First-principles data

At the TASK on r²SCAN geometries level, Pb-doped SiGe (F-43m, 6.25% of Si sites substituted, 1.5×10²¹ cm⁻³) (ordered-alloy model without spin-orbit coupling, periodic arrangement of neutral dopant atoms, undoped bulk r2SCAN cell dimensions) (remark: not checked against measurements) shows a doping-induced valence band edge shift (aligned at the host cores) of 0.112 eV, an unfolded spectral weight of the valence band maximum of 93 %, a Pb character of the VBM of 6.6 %, a CBM energy of the doped crystal relative to the pristine CBM, after alignment at the host cores of -0.005 eV, a conduction-band-edge spectral weight after doping of 96 % and a projection of the CBM state onto Pb of 4.6 %.
According to ωB97M-V//ωB97X-D3(BJ), gaseous CoF2Cl (name: chlorodifluorocobalt) has an energy change of the anion on relaxation from the neutral geometry of -0.40 eV.
At the r2SCAN level, a Zn atom (bonded to 4 O; 3.14 Å from the defect) at interstitial H (charge -1; as a hydroxyl; nearest metals Ga at 2.3 Å, Ga at 2.5 Å, Ga at 2.6 Å, Zn at 3.1 Å and Zn at 3.1 Å) in amorphous gallium-zinc oxide (1:2 Ga:Zn) (remark: such values missed their lab check; a learned potential made the glass; metals trap two of the electrons, and in HSE06 such forms are almost never as stable as charge +1) shows a ⁶⁷Zn C_Q of -15.7 MHz and an asymmetry parameter η of the electric field gradient tensor of 0.06.
At the r2SCAN level, an O atom (bonded to 3 In; 2.69 Å from the defect) at an O vacancy holding two H (charge 0; as two H on metals; the missing O was bonded to 2 In and 1 Ga; nearest metals Ga at 1.8 Å, In at 2.3 Å, Zn at 2.8 Å, In at 2.9 Å and Zn at 3.5 Å) in amorphous InGaZnO4 (cooled at 270 K/ps) (remark: not checked against measurements; a learned potential made the glass; includes a lasting rearrangement of the glass; with the core hole its sign may differ) shows an initial-state chemical shift of the O 1s binding energy from its mean in the defect-free film of 0.00 eV and an O 1s binding energy shift in the initial-state approximation, relative to the same atom without the defect of 0.02 eV.
At the r2SCAN level, V_O near the SiO2/GaN interface on the polar faces of GaN (depth 2.7 Å in a-SiO2 from interface 2 with the N face (000-1) of GaN, site with 2 Si neighbours, E_F = E_V(GaN), referenced to isolated O2 molecules) (remark: one site in one model; not converged with the cell's size; not checked against measurements) shows an E_f (q = +2) of 0.58 eV.
According to optB88-vdW//rev-vdW-DF2, the reaction 9/2 Mo(s) + N2O(g) → 2 Mo2N(s) + 1/2 MoO2(s) (remark: not checked against measurements) has an electronic reaction energy ΔE_r of -5.90 eV, a free energy of reaction, ΔG_r, at 200 °C and a partial pressure of 1 bar for each gas of -5.13 eV, a free energy of reaction, ΔG_r, at 300 °C and a partial pressure of 1 bar for each gas of -4.95 eV and a free energy of reaction, ΔG_r, at 400 °C and a partial pressure of 1 bar for each gas of -4.79 eV.
At the ωB97M-V/C-PCM//B3LYP-D4 level, the H3PO4-assisted Ge-Si hydrolysis step in aqueous etching of SiGe (modeled by the GeH2(SiH3)-SiH3 cluster) (1 M etchant, +3 explicit H2O, direct reaction, no adduct formed) (remark: this method missed its lab check; ωB97M-V's barriers for Ge and SiGe are far above those from measured etch rates) shows a largest free energy barrier at 25 °C measured from the reactants or any preceding minimum of 215.8 kJ/mol and a log₁₀(k_TST/s⁻¹) per bond (25 °C, [etchant] = 1 M) of -25.0.
According to PBEsol with a finer k-mesh on r²SCAN+rVV10 geometries, a shorted MIM capacitor with a wurtzite Al0.67Sc0.33N(0001) dielectric and Nb(110) electrodes (8 cation layers thick, ordered alloy with zigzag minority-cation chains, bcc Nb strained to match the film, abrupt interfaces, single domain) (remark: the same calculation in HSE06 missed its lab check; the electrode is strained by up to 5.1%) has an electron barrier height for polarization directed away from the interface of 0.59 eV, a Schottky barrier for electrons Φ_Bn (P toward the contact) of 0.68 eV, a p-type Schottky barrier with polarisation pointing away from the interface of 2.23 eV and a hole Schottky barrier height with polarization pointing toward the interface of 2.14 eV.
According to r²SCAN+rVV10, the reaction W(CO)6 → WC6O6* (in which the surface's Si-N bond parts) on amorphous Si3N4 with 4.3 NH2 and 4.3 NH per nm² (1.16 nm² cell) (remark: not checked against measurements; its edge-sharing tetrahedra may be unusually reactive; one patch of a glass that a learned potential made; the slab has a lower form) has an energy change of reaction from isolated reactants to adsorbed products of -1.10 eV.
According to PBEsol + Boltzmann transport with a constant mean free path, Nb2Be17 (R-3m) (crystal structure from r2SCAN) (remark: the same calculation in r2SCAN missed its lab check) has a 295 K ordinary Hall coeff. (low field, B along a, − for electrons, + for holes) of 4.21 ×10⁻¹⁰ m³/C, an ordinary Hall coefficient R_0 in the low-field limit (T = 295 K, H ∥ c, negative for electrons) of 0.679 ×10⁻¹⁰ m³/C and a direction-averaged ordinary low-field Hall coefficient R_H at 295 K (negative for electrons) of 3.03 ×10⁻¹⁰ m³/C.
At the scalar-relativistic CCSD(T) level, the isolated neutral He–Cd diatomic system (lowest electronic state found, head-on collision, vs. center-of-mass energy) (remark: not checked against measurements) shows a classical turning point at 1000 eV of 0.2785 Å and a classical turning point at 3000 eV of 0.157 Å.
According to r²SCAN+rVV10, Cu_6/θ-TaN(0001):NH (1 ML, on the next N sites) (lowest-energy structure found, unreacted with the surface) (remark: this method missed its lab check; a lower flat form between the capping groups may have been missed; the program warned about an electronic state; the slab's magnetism may be an artefact; a cluster changed between flat and heaped in this method; an idealized termination) has an E_b/n relative to isolated adatoms (positive = attractive) of 0.59 eV, an E_(N−1) + E_1 − E_N (adsorbed clusters and isolated adatom) of 1.01 eV, a formation energy per atom relative to the bulk metal of 1.56 eV, an average energy per atom needed to remove all atoms of the cluster from the surface to vacuum as free atoms of 2.58 eV, an energy to split into supported clusters of 4 and 2 atoms of 1.69 eV and an energy to split into supported clusters of 3 and 3 atoms of 0.99 eV.
According to ωB97M-V/SMD//B3LYP-D4 with no outer waters, the aqueous species MoO3Cl⁻ (tetrahedral, S = 0) has a Mo–Cl Wiberg BO of 0.66 and a Mo–oxo Wiberg bond index of 1.54.
At the LAK + Landauer transport level, Cl at the Σ9 (114)[1-10] symmetric tilt grain boundary in fcc Cu (Cu-site substitution, solute areal density 0.92 nm⁻²) (remark: the same calculation in r2SCAN missed its lab check on pure metals' clean boundaries; a lower structure may exist; may not be converged; the boundary changed form in its last relaxation) shows an added area-specific resistance vs. the undoped boundary of 0.131 fΩ m², an AR of 0.253 fΩ m², a mean electron reflectance of 22.2 % and a ballistic Landauer conductance per unit area of 0.8783 ×10¹⁵ S/m².
According to PBEsol, a freestanding 0.45-nm-thick (111)-oriented thin film of Pt (Fm-3m) (d = 2 ML, current parallel to [10-1], T = 300 K) (remark: not checked against measurements) has a ballistic Landauer conductance per width of 12.1 G₀/nm, a specific ballistic conductance G_b/A of 2.07 ×10¹⁵ S/m², a Sharvin conductance per unit area relative to the bulk value of 0.967 and a conductivity relative to bulk at the same constant relaxation time of 0.868.
At the scalar-relativistic r²SCAN level, the isolated neutral Ti–Zn diatomic system (lowest-energy electronic state found) shows an energy of the HOMO with the atoms 1.1 Å apart of -3.65 eV, an energy of the HOMO with the atoms 1.2 Å apart of -3.20 eV, an energy of the HOMO with the atoms 1.3 Å apart of -2.83 eV, an energy of the HOMO with the atoms 1.4 Å apart of -3.74 eV, an energy of the HOMO with the atoms 1.5 Å apart of -3.72 eV and an energy of the HOMO with the atoms 1.6 Å apart of -3.71 eV.
According to LAK on r²SCAN geometries, an H atom (neighbours In at 1.91 Å (which has 4 O), In at 2.04 Å (6 O); nearest O at 2.58 and 2.59 Å) at interstitial H (charge -1; as H on metal; nearest metals In at 1.9 Å, In at 2.0 Å, Ga at 2.8 Å, In at 3.0 Å and In at 3.1 Å) in amorphous oxide with a metal composition of In:Ga:Zn = 4:1:1 (remark: such values missed their lab check, which had only other elements; a learned potential made the glass; usually not the lowest form at this charge) has a quadrupolar coupling C_Q(²H) of 0.035 MHz and an asymmetry parameter η of the electric field gradient tensor of 0.50.
According to PBEsol + Boltzmann transport with a constant mean free path, LaPtIn (P-62m) (crystal structure from r2SCAN) (remark: the same calculation in r2SCAN missed its lab check) has a Hall carrier density at 295 K from the absolute value of the average Hall coefficient of 2.73 ×10²² cm⁻³ and a 295 K Hall mobility per nm of MFP of 1.20 cm²/Vs.
At the HISS level, near-interface H interstitial in the m-HfO2(001)/a-SiO2 stack (d = 3.4 Å from interface 2 into a-SiO2, bonding: 1 O (q = +1), 1 Si (q = -1)) (remark: one site in one model; shallow levels aren't counted; its depth differs with its charge) shows a q_stable at E_F = E_VBM of monoclinic HfO2 of 1 e and a lowest-energy charge state with E_F at the CBM of monoclinic HfO2 of -1 e.
At the optB88-vdW//rev-vdW-DF2 level, Al(C₅H₅)(N(CH3)2)2 adsorbed on the Al3Sc(111) slab with both Al and Sc in its terminating layer (remark: the same calculation in rev-vdW-DF2 missed its lab check) shows a formation energy E_f with respect to Al(N(CH3)2)2Cp(g) of -2.26 eV and a formation energy relative to Al(s), CH4(g), NH3(g) and H2(g) of 6.66 eV.
According to r²SCAN+rVV10, a bilayer of H-WSTe (S-W-Te from the bottom) on MoSe2 with its upper layer shifted 5/12 of the cell's long diagonal from AbA AcA stacking (sites lettered from the bottom, anions in capitals, strained to a common lattice, AbA BaB is at 1/3) (remark: not checked against measurements) has an energy relative to AbA BaB stacking of 9.14 meV per unit cell, a vertical distance between the nearest atomic planes of adjacent layers of 3.221 Å and an electrostatic potential step Δφ across the slab (vacuum above minus below) of 1438.4 mV.
At the PBE0-D3(BJ)//ωB97X-D3(BJ) level, gaseous NbH3⁻ (quartet, anion of: niobium trihydride) (remark: the doublet is spin-contaminated, so the true gap may differ much) shows an electronic spin-state splitting E_doublet − E_quartet of 0.55 eV.
According to ωB97M-V//r²SCAN+rVV10, the reaction O-H* + RuCp2 → O-Ru(C5H5)* + CpH (RuCp2 = bis(cyclopentadienyl)ruthenium) on amorphous SiO2 with 4.1 OH per nm² (1.45 nm² cell) (remark: r2SCAN+rVV10 missed its lab check on barriers; one patch of a glass that a learned potential made; the reference surface relaxed to a lower form; the slab has a lower form) has an apparent activation energy relative to the separated reactants of 0.81 eV.
According to harmonic transition-state theory on rev-vdW-DF2, the reaction RuO4* → RuO3* + O* on Ru(0001) precovered with 11.8 H per nm² (1.02 nm² cell) (remark: this method missed its lab check on clean surfaces' barriers; it may split as it lands; may be too fast, as any rise to the separated fragments isn't counted) has a 200 °C forward rate constant, log10(k/s⁻¹) of 10.0, a 300 °C forward rate constant, log10(k/s⁻¹) of 10.4 and a 400 °C forward rate constant, log10(k/s⁻¹) of 10.7.
At the scalar-relativistic ωB97M-V level, an isolated pair of neutral Al and Tl atoms (lowest electronic state found, head-on collision, by centre-of-mass energy) (remark: not checked against measurements) shows a classical turning point at 300 eV of 0.821 Å, a classical turning point at 1000 eV of 0.575 Å and a classical turning point at 3000 eV of 0.3997 Å.
At the r²SCAN-D4//ωB97X-D3(BJ) level, the gas-phase ion-pair formation e⁻ + AlH2(SMe) → AlH2⁺ + SMe⁻ + e⁻ (remark: not checked against measurements) shows a thermodynamic threshold energy at 0 K of 9.32 eV.
At the r²SCAN-D4/SMD//B3LYP-D4 with 12 explicit outer waters level, the aqueous half-reaction [Ir(OH)2(H2O)4]²⁺ + e⁻ ⇌ [Ir(OH)2(H2O)4]⁺ (remark: the method's mean absolute error on like measurements is 0.30 V) shows a standard electrode potential vs SHE of 0.58 V.
At the r²SCAN+rVV10 level, the reaction C2H2(g) → C2H2* (addition to dangling bonds; one C atom bonds to the bare site) at a bare Si atom on 4H-SiC(11-20) with all other sites capped by H (H on an adjacent C, 1.07 nm² surface cell) (remark: this method missed its lab check on barriers; the saddle covers only part of the step; the saddle may be that of another motion) shows an activation energy from the start of the reaction path of 0.05 eV and a TS energy vs. separated reactants of -0.13 eV.
According to r²SCAN+rVV10, wurtzite Al0.67Sc0.33N with 2.08% Mg on the cation sublattice and 2.08% O on the anion sublattice (zero stress, one Al31Sc16MgN47O special quasirandom structure (SQS)) has an average Bader charge of Al of 2.49 e, an average Bader charge of Sc of 1.88 e, an average Bader charge of Mg of 1.70 e, an average Bader charge of N of -2.29 e and an average Bader charge of O of -1.60 e.
At the B2GP-PLYP-D3(BJ)//ωB97X-D3(BJ) level, gaseous Rh(allyl)2 (name: bis(allyl)rhodium) (remark: not checked against measurements) shows an ionization energy without geometry relaxation of 7.38 eV, an adiabatic ionisation potential (AIP) of 6.09 eV, a vertical first electron affinity of 1.43 eV, an adiabatic EA of 1.72 eV and a negative-ion vertical detachment energy of 1.84 eV.
According to transition-state theory with Eckart tunneling on PW6B95-D3(BJ)//ωB97X-D3(BJ), the gas-phase reaction C6H5NH2 + cyclo[OSiH2OSiH2] → C6H5NHSiH2OSiH2OH (second reactant: a molecular model of a siloxane ring of two Si; surface modeled: silica) (remark: not checked against measurements) has a decadic logarithm of the reaction rate constant in cm³ per molecule per second at 100 °C in the high-pressure limit of -21.8, a decadic logarithm of the reaction rate constant in cm³ per molecule per second at 200 °C in the high-pressure limit of -20.4, a decadic logarithm of the reaction rate constant in cm³ per molecule per second at 300 °C in the high-pressure limit of -19.5 and a decadic logarithm of the reaction rate constant in cm³ per molecule per second at 400 °C in the high-pressure limit of -18.8.
According to r²SCAN (VASP), Si-site Zr at the (111) ISF in Si (Fd-3m) (net charge 0, measured from its energy on the bulk site) (remark: not checked against measurements; a lower structure may be missing) has a site energy ΔE in a hexagonal (ABA) stacking environment, 0.4 Å from the central plane of the planar defect of -0.511 eV, a site energy ΔE in a hexagonal (ABA) stacking environment, 2.8 Å from the central plane of the planar defect of 0.033 eV, an E_seg (cubic stacking, 3.6 Å from the fault midplane) of -0.519 eV, an E_seg (cubic stacking, 5.9 Å from the fault midplane) of 0.029 eV and an E_seg (cubic stacking, 9.8 Å from the fault midplane) of -0.001 eV.